Computed values

HSE06 hybrid DFT run on NdTm₃S₆ (neodymium thulium sulfide) [P2₁/m, no. 11] (remark: 4f levels left out) finished: calculated Eg (direct) = 1.79 eV
r²SCAN+rVV10 run on Cs₂Np₂Se₅ (cesium neptunium selenide) [Cmce, no. 64] finished: calculated band gap with SOC = 0.00 eV
r2SCAN meta-GGA run on Sc-Pt compound Sc₄Pt₅ [P6₃/mcm, no. 193] finished: Fermi-level density of states g(EF) in the presence of SOC = 0.48 per eV per atom, E_coh (SOC) = 5.80 eV/atom
r2SCAN meta-GGA run on Pd₆SiBi₂ [Immm, no. 71] finished: Im ε_inter at ħω = 0.5 eV = 74, Im ε_inter at ħω = 0.75 eV = 45, Im ε_inter at ħω = 1 eV = 38, Im ε_inter at ħω = 1.25 eV = 33, Im ε_inter at ħω = 1.5 eV = 26, Im ε_inter at ħω = 2 eV = 16
r²SCAN+U run on Fe₃O₂(O₂)₃ [R-3m, no. 166] finished: largest spin magnetic moment in an atom-centered sphere = 3.86 μB
r2SCAN meta-GGA run on K₄Ru₂H₇P₄O₁₈ [P2₁/c, no. 14] finished: fully spin-polarised energy range at the top of the valence band = 0.62 eV, energy separation between the spin-up and spin-down conduction band minima = 1.53 eV
r2SCAN meta-GGA run on Y-Co-Al compound YCo₂Al₃ [P6/mmm, no. 191] finished: D(EF) = 0.51 per eV per atom
r2SCAN meta-GGA run on Ti8Ir7Al15 [Imm2] finished: Ti 3d projected DOS at the Fermi level (states/eV per Ti atom) = 1.09, Ir 5d projected DOS at the Fermi level (states/eV per Ir atom) = 0.33, Al 3p projected DOS at the Fermi level (states/eV per Al atom) = 0.23
r²SCAN+rVV10 run on Ba₄AsSe₂I [P2/m, no. 10] finished: calculated minimum direct band gap with spin-orbit coupling = 0.51 eV
r2SCAN meta-GGA run on Pd-Cu-Al compound Pd₂Cu₂Al₃ [R-3m, no. 166] finished: magnitude of the Cu quadrupole coupling constant = 7.34 MHz, highest NQR transition frequency for Cu = 3.67 MHz
r2SCAN meta-GGA run on Ta4Nb5Mo [P4/mmm] finished: Im ε_inter at ħω = 0.5 eV = 41, Im ε_inter at ħω = 0.75 eV = 16, Im ε_inter at ħω = 1 eV = 11, Im ε_inter at ħω = 1.25 eV = 10, Im ε_inter at ħω = 1.5 eV = 12, Im ε_inter at ħω = 2 eV = 16
r2SCAN meta-GGA run on BiMgZnO4 [Imma] finished: principal EFG component Vzz at the Bi site = -21.7 ×10²¹ V/m², EFG asymmetry parameter η at the Bi site = 0.47, magnitude of the Bi quadrupole coupling constant = 221 MHz, highest NQR transition frequency for Bi = 36.3 MHz, principal EFG component Vzz at the Mg site = -0.38 ×10²¹ V/m², EFG asymmetry parameter η at the Mg site = 0.78